DFT-r2SCAN predicts that Sc2ZrSnN (space group P4/mmm) has a width of hyperbolic range of 0.00 eV and a mean interband ε2 from 800 to 2500 nm of 24.